Simulation summary

crystal & space group & case & method & result \\
\hline
Ca6TeSe5 & #12 & T = 300 K & r2SCAN+rVV10 & cubic forces at classical thermal displacements percent of harmonic 18; four phonon percent of heat carrying phonons scattering 9 \\
distrontium iridium tetroxide & #142 & T = 300 K & r2SCAN & cubic forces at classical thermal displacements percent of harmonic 17; four phonon percent of heat carrying phonons scattering 16; tunnelling percent of conductivity 16 \\
SrCaZnAsP & #36 & T = 300 K & r2SCAN & cubic forces at classical thermal displacements percent of harmonic 18; four phonon percent of heat carrying phonons scattering 8; tunnelling percent of conductivity 7 \\
MoSBr & #216 & T = 600 K & r2SCAN & cubic forces at classical thermal displacements percent of harmonic 17; four phonon percent of heat carrying phonons scattering 5; tunnelling percent of conductivity 5 \\
In2SnTeO8 & #65 & T = 300 K & r2SCAN & cubic forces at classical thermal displacements percent of harmonic 14; four phonon percent of heat carrying phonons scattering 8; tunnelling percent of conductivity 2 \\
rhombohedral elemental phosphorus & - & T = 300 K & r2SCAN+rVV10 & cubic forces at classical thermal displacements percent of harmonic 16; four phonon percent of heat carrying phonons scattering 7; tunnelling percent of conductivity 1 \\
AgBi2RuO8 & #65 & T = 600 K & r2SCAN & cubic forces at classical thermal displacements percent of harmonic 25; four phonon percent of heat carrying phonons scattering 15; tunnelling percent of conductivity 13 \\
LaPtAlO6 & #149 & T = 300 K & r2SCAN & cubic forces at classical thermal displacements percent of harmonic 15; four phonon percent of heat carrying phonons scattering 5; tunnelling percent of conductivity 4 \\
Ni(VO)2(PO4)2 & #14 & T = 600 K & r2SCAN+U & cubic forces at classical thermal displacements percent of harmonic 19; four phonon percent of heat carrying phonons scattering 21; tunnelling percent of conductivity 29 \\
BiCoO(AsO4) & #2 & T = 600 K & r2SCAN+U & cubic forces at classical thermal displacements percent of harmonic 22; four phonon percent of heat carrying phonons scattering 14; tunnelling percent of conductivity 23 \\
ullmannite-type IrSbSe & P213 & at 300 K & r2SCAN & cubic forces at classical thermal displacements percent of harmonic 12; four phonon percent of heat carrying phonons scattering 2; tunnelling percent of conductivity 0.00 \\
Fe(SeO3)F & #14 & T = 300 K & r2SCAN+U & cubic forces at classical thermal displacements percent of harmonic 16; four phonon percent of heat carrying phonons scattering 11; tunnelling percent of conductivity 9 \\
InGaO3 & #148 & T = 300 K & r2SCAN & cubic forces at classical thermal displacements percent of harmonic 14; four phonon percent of heat carrying phonons scattering 4; tunnelling percent of conductivity 3 \\
BaCa2SbP & #99 & T = 300 K & r2SCAN+rVV10 & cubic forces at classical thermal displacements percent of harmonic 20; four phonon percent of heat carrying phonons scattering 13; tunnelling percent of conductivity 3 \\
1T-Gd2CCl2 & #164 & T = 600 K & r2SCAN+rVV10 & cubic forces at classical thermal displacements percent of harmonic 26; four phonon percent of heat carrying phonons scattering 11; tunnelling percent of conductivity 5 \\
α-bismuth(I) bromide & - & T = 300 K & r2SCAN+rVV10 & cubic forces at classical thermal displacements percent of harmonic 21; four phonon percent of heat carrying phonons scattering 18; tunnelling percent of conductivity 12 \\
sibirskite (CaBO2(OH)) & - & T = 600 K & r2SCAN & cubic forces at classical thermal displacements percent of harmonic 21; four phonon percent of heat carrying phonons scattering 29; tunnelling percent of conductivity 28 \\
Mg2CdZn2Te5 & #119 & T = 300 K & r2SCAN+rVV10 & cubic forces at classical thermal displacements percent of harmonic 23; four phonon percent of heat carrying phonons scattering 23; tunnelling percent of conductivity 2 \\
Sm2US5 & #62 & T = 300 K & r2SCAN & cubic forces at classical thermal displacements percent of harmonic 17; four phonon percent of heat carrying phonons scattering 3; tunnelling percent of conductivity 12 \\
Ag2ScInO4 & #164 & T = 300 K & r2SCAN & cubic forces at classical thermal displacements percent of harmonic 20; four phonon percent of heat carrying phonons scattering 12; tunnelling percent of conductivity 1 \\
In7Te10 & #155 & T = 600 K & r2SCAN+rVV10 & cubic forces at classical thermal displacements percent of harmonic 29; four phonon percent of heat carrying phonons scattering 34; tunnelling percent of conductivity 38 \\
PdSO4 & C2/c & at 300 K & r2SCAN & cubic forces at classical thermal displacements percent of harmonic 14; four phonon percent of heat carrying phonons scattering 31; tunnelling percent of conductivity 3 \\
BiScIrO6 & #163 & T = 600 K & r2SCAN & cubic forces at classical thermal displacements percent of harmonic 23; four phonon percent of heat carrying phonons scattering 19; tunnelling percent of conductivity 35 \\
Gd3BiO3 & C2/m & at 300 K & r2SCAN & cubic forces at classical thermal displacements percent of harmonic 17; four phonon percent of heat carrying phonons scattering 8; tunnelling percent of conductivity 8 \\